Computed values

r2SCAN on HSE06 geometries predicts that a cobalt substitutional on lanthanum in hexagonal lanthanum oxide [P-3m1] (charge +2, spin 3, about Cs symmetry, nucleus: La with 7 O at 2.32 to 2.77 Å, 3.39 Å from the atom with the most spin) (remark: hardly checked against measurements for such a metal; a lower, rearranged state exists; the isotropic part lacks core polarization) has an isotropic ¹³⁹La hyperfine coupling a of 6.58 MHz and an axial ¹³⁹La hyperfine coupling b (A∥ = a + 2b) of 1.76 MHz.